Simulation summary

Formula	Symmetry	System	Functional	Remark	Result
K2TlAsCl6	R3, rhombohedral	under biaxial strain of +0.8% in the (11-20) plane	DFT (PBEsol)	-	lowest optical phonon at the zone centre (negative if imaginary) 47.03 cm⁻¹
Mn2BiS	R-3m, rhombohedral	-	HSE06 hybrid DFT	-	magnetic moment 2.34 μB/atom
Ga5AlSb6	P31m, trigonal	-	DFT (PBEsol)	-	bulk modulus 52 GPa
ZrPt2S5Se	P3m1, trigonal	-	HSE06+D3(BJ)	-	elastic constant C44 29.74 GPa; Poisson's ratio (Hill average) 0.203
Ti3Zn	Pm-3n, cubic	-	r2SCAN+D3(BJ)-ATM	-	density of states within about 0.2 eV of the Fermi level 0.955 states/eV per atom
MgScSe2	P4/mmm	-	HSE06 hybrid DFT	doubtful: it includes the strain energy of another functional's geometry	formation energy -1.50 eV/atom
hexagonal Al4SiC4	-	uniaxially strained by +2.25% along [11-20], zero transverse strain	DFT (PBEsol)	-	energy relative to the unstrained cell 6.120 meV/atom; uniaxial stress, positive in tension 7.593 GPa
GeSiCSn	P-4m2, tetragonal	-	r2SCAN meta-GGA	-	lattice constant a 3.684 Å; lattice constant c 10.75 Å; density 5.269 g/cm³; mean distance to the nearest neighbour 2.214 Å